Task: estimate the r2SCAN+U result for RaNi4O8 [R-3m].
Answer: formation energy -1.23 eV/atom

Task: estimate the r2SCAN+D4 result for Ge$_3$AsTe$_6$ [P2$_1$/m].
Answer: density 6.02 g/cm³, energy above competing phases 85 meV/atom and states at Fermi level 0.30 per eV per atom

Task: estimate the a learned potential, on slabs that it relaxed and DFT didn't result for Ca$_2$YRe$_2$Co$_2$Si$_4$ [I-4m2].
Answer: mean surface energy of the equilibrium shape, from slabs that a learned potential relaxed and DFT didn't 1.14 J/m², share of the equilibrium shape on its main form of face, from slabs that a learned potential relaxed and DFT didn't 58 %, flatness of the equilibrium shape, from slabs that a learned potential relaxed and DFT didn't 3, elongation of the equilibrium shape, from slabs that a learned potential relaxed and DFT didn't 1 and sphericity of the equilibrium shape, from slabs that a learned potential relaxed and DFT didn't 0.77

Q: What does HSE06 hybrid DFT give for perovskite sodium zinc fluoride?
A: The calculated least direct gap is 6.30 eV, the density is 4.07 g/cm³ and the energy above competing phases is -10 meV/atom.

Task: estimate the r2SCAN meta-GGA result for a Sr$_{16}$Bi$_7$PdPtSc$_7$O$_{48}$(1 -1 0) slab [P1].
Answer: surface energy 1.16 J/m2

Q: What does r2SCAN+rVV10 give for RbScAl4CSe6 [F-43m]?
A: The volume is 22.9 Å³/atom.

Task: estimate the r2SCAN+rVV10 result for CuAsTe [Pnma].
Answer: shear modulus 23 GPa and Young's modulus 60 GPa

Q: What does r2SCAN meta-GGA give for the (100) surface of Zr12ZnAl3 [Im-3m]?
A: The surface energy is 1.76 J/m2.

Task: estimate the DFT (PBEsol) result for Zr$_9$N$_{10}$ [P6$_3$/mmc].
Answer: formation energy -1.79 eV/atom

Q: What does r2SCAN+rVV10 give for Pd$_{33}$Se$_4$ [Amm2]?
A: The formation energy is -0.07 eV/atom.

Task: estimate the r2SCAN meta-GGA result for Lu$_5$Sc$_2$NbSn$_{16}$ [P-1].
Answer: volume 24.1 Å³/atom

Task: estimate the r2SCAN meta-GGA result for Ce$_4$N$_3$ [Pm-3m].
Answer: formation energy -1.40 eV/atom